orthorhombic SiS2, (100) surface by r2SCAN -> surface formation energy 0.0 J m-2
CuCr2S3Br [R-3m, No. 166], (01-12) surface by r²SCAN+rVV10 -> surface formation energy 0.8 J m-2
FeCo2B [Pnma], (101) surface by r2SCAN -> surface formation energy 2.7 J m-2
PdHg2Sn [Cmce], (101) surface by r²SCAN+rVV10 -> surface formation energy 0.6 J m-2